DFT results

Cd4Se3O (space group P-43m) | DFT-r2SCAN (remark: doubtful: the gap is so narrow that the bands may be inverted) | electron band mass 0.04 m0
cesium strontium phosphide (CsSrP) (space group R-3m) | DFT-HSE06 | computed band gap Eg 0.50 eV
karelianite (vanadium sesquioxide), -2.4% biaxial strain in the (10-10) plane | DFT-r2SCAN | density of states within about 0.2 eV of the Fermi energy 0.382 states/eV per atom | spin polarization around the Fermi energy 100 % | largest atomic spin magnetic moment 1.634 μ_B | energy relative to the unstrained structure 5.202 meV/atom | mean in-plane stress σ∥ (positive = tensile) -5.446 GPa [expt.: unstrained V2O3 (R-3c): ordered moment = 1.2 μB (for V)]
Ta-Rh-Ru compound Ta2RhRu (space group P4/mmm) | DFT-HSE06 | density of states within about 0.2 eV of the Fermi energy 0.707 states/eV per atom | VRH shear modulus G 59.11 GPa | E_Hill 165.0 GPa | c11 397.3 GPa | c12 178.7 GPa | c13 206.9 GPa
W2CuRuIr2Rh2 (space group C222) | MS2 | density of states within about 0.4 eV of the Fermi energy 0.613 states/eV per atom
Ta2PtPd (space group Cmmm), +1.5% biaxial strain in the (001) plane, other dimensions held | DFT-HSE06 (remark: doubtful) | energy relative to the unstrained structure 13.09 meV/atom
Ti-Hf-Al compound Ti6HfAl (space group P-6m2) | DFT-r2SCAN (remark: without LO-TO splitting) | highest phonon wavenumber at q = 0 (without LO–TO splitting) 284 cm⁻¹
Sr-Ag-Cu compound SrAgCu2 (space group R-3m) | DFT-HSE06 (remark: doubtful: it includes the strain energy of another functional's geometry) | formation enthalpy -0.06 eV/atom